According to HSEsol, the Nb-Ni compound Nb₅Ni₂ [I4/mmm] has a calculated band gap of 0.00 eV.
According to M06-2X, chalcostibite copper antimony disulfide [Pnma] (uniaxial strain ∥ [010]: -2.4%) has a calculated band gap of 4.42 eV. As measured, unstrained CuSbS2 (Pnma) has a band gap of 1.5 eV.
At the r²SCAN level, Al₄GaP₄As [I4̄] shows a calculated band gap of 1.89 eV.
At the MVS level, Rh2CoPb [I4/mmm] shows a calculated band gap of 0.00 eV.